* one Zr atom on free-standing monolayer 1T-SnS2 with one S vacancy in the upper face: RPBE on r²SCAN+rVV10 geometries (remark: not checked against measurements; may not be converged; a trap on the path costs more to leave; from below, a trap on the path costs more to leave; the highest hop lies on one face, not in the crossing) E_a for penetration of the sheet from above, from the landing site 0.50 eV, ΔE‡ for upward passage through the sheet, relative to the landing site on the lower face 1.27 eV